DFT results

crystal & system & method & remark & result \\
\hline
amorphous In-Ga-O with In:Ga = 1:5 & O atom (bonded to 1 In and 2 Ga at 1.85 to 2.20 Å), quenched structure 7, no defects & HSE06 on r2SCAN geometries & such values missed their lab check; a learned potential made the glass & C_Q(¹⁷O) 4.70 MHz \\
amorphous In-Ga-O with In:Ga = 2:1 & O atom (bonded to 2 In and 1 Ga; to 3 In and 1 Ga without the defect; 3.94 Å from the defect) at interstitial H (charge -1; as a hydroxyl; nearest metals Ga at 2.5 Å, In at 2.7 Å, In at 2.8 Å, In at 3.0 Å and In at 3.1 Å) & LAK on r2SCAN geometries & such values missed their lab check; a learned potential made the glass; it may ionize in a larger cell; metals trap two of the electrons, and in HSE06 such forms are almost never as stable as charge +1; includes a lasting rearrangement of the glass & C_Q(¹⁷O) 4.74 MHz \\
amorphous In-Zn-O with In:Zn = 1:2 & O atom (bonded to 1 In and 3 Zn at 2.01 to 2.17 Å), quenched structure 6, no defects & HSE06 on r2SCAN geometries & such values missed their lab check; a learned potential made the glass & C_Q(¹⁷O) -1.08 MHz \\
amorphous Ga-Zn-O with Ga:Zn = 2:1 & O atom (bonded to 2 Ga and 2 Zn; 3.96 Å from the defect) at interstitial H (charge -1; as a hydroxyl; nearest metals Ga at 2.4 Å, Ga at 2.4 Å, Ga at 2.6 Å, Ga at 2.9 Å and Ga at 3.0 Å) & DFT-r2SCAN & such values missed their lab check; a learned potential made the glass; metals trap two of the electrons; includes a lasting rearrangement of the glass; the sign means little, as η is near 1 & C_Q(¹⁷O) -2.71 MHz; asymmetry parameter of the nuclear quadrupole interaction 0.96 \\